Simulation summary

formula  symmetry  method  result
Co4PtAl5  P4/mmm  r²SCAN  principal EFG component V_zz at the Pt site -2.10 ×10²¹ V/m²; electric field gradient asymmetry η at the platinum nucleus 0.36
CaAuGa3  Cmcm  r²SCAN  principal EFG component V_zz at the Au site -13.8 ×10²¹ V/m²; electric field gradient asymmetry η at the gold nucleus 0.33
La2Y6Mg  Pnnm  r²SCAN  principal EFG component V_zz at the La site -4.75 ×10²¹ V/m²; electric field gradient asymmetry η at the lanthanum nucleus 0.59; magnitude of the La quadrupole coupling constant 23.7 MHz; highest NQR transition frequency for La 4.89 MHz; principal EFG component V_zz at the Mg site -0.40 ×10²¹ V/m²; electric field gradient asymmetry η at the magnesium nucleus 0.03
Ag2Cr2TiS6  P-31m  r²SCAN  principal EFG component V_zz at the Ti site -0.029 ×10²¹ V/m²; electric field gradient asymmetry η at the titanium nucleus 0.00; magnitude of the Ti quadrupole coupling constant 0.175 MHz; highest NQR transition frequency for Ti 0.038 MHz
Y3AgAu2  P4/mmm  r²SCAN  principal EFG component V_zz at the Au site -1.87 ×10²¹ V/m²; electric field gradient asymmetry η at the gold nucleus 0.00; magnitude of the Au quadrupole coupling constant 24.8 MHz; highest NQR transition frequency for Au 12.4 MHz
Hf2Au2Zn15  R-3m  r²SCAN  principal EFG component V_zz at the Hf site -2.21 ×10²¹ V/m²; magnitude of the Hf quadrupole coupling constant 180 MHz; highest NQR transition frequency for Hf 38.7 MHz; principal EFG component V_zz at the Au site -3.82 ×10²¹ V/m²; electric field gradient asymmetry η at the gold nucleus 0.00
Zr2Pt2Zn3  C2/m  r²SCAN  principal EFG component V_zz at the Pt site 9.86 ×10²¹ V/m²; electric field gradient asymmetry η at the platinum nucleus 0.48
Pd3Pt3Zn  P6_3/m  r²SCAN  principal EFG component V_zz at the Pt site 2.15 ×10²¹ V/m²; electric field gradient asymmetry η at the platinum nucleus 0.84
PdPt14Zn  Amm2  r²SCAN  principal EFG component V_zz at the Pd site 1.27 ×10²¹ V/m²; electric field gradient asymmetry η at the palladium nucleus 0.64; magnitude of the Pd quadrupole coupling constant 20.3 MHz; highest NQR transition frequency for Pd 5.70 MHz
PtAu2Al6  Immm  r²SCAN  principal EFG component V_zz at the Pt site 2.05 ×10²¹ V/m²; electric field gradient asymmetry η at the platinum nucleus 0.24; principal EFG component V_zz at the Au site 0.91 ×10²¹ V/m²; electric field gradient asymmetry η at the gold nucleus 0.37; magnitude of the Au quadrupole coupling constant 12.0 MHz; highest NQR transition frequency for Au 6.14 MHz
IrPd2Al4  Cmmm  r²SCAN  principal EFG component V_zz at the Ir site -3.90 ×10²¹ V/m²; electric field gradient asymmetry η at the iridium nucleus 0.70; magnitude of the Ir quadrupole coupling constant 76.9 MHz; highest NQR transition frequency for Ir 41.5 MHz
Pd2AuGa  Fmmm  r²SCAN  principal EFG component V_zz at the Au site -15.4 ×10²¹ V/m²; electric field gradient asymmetry η at the gold nucleus 0.04; magnitude of the Au quadrupole coupling constant 203 MHz; highest NQR transition frequency for Au 102 MHz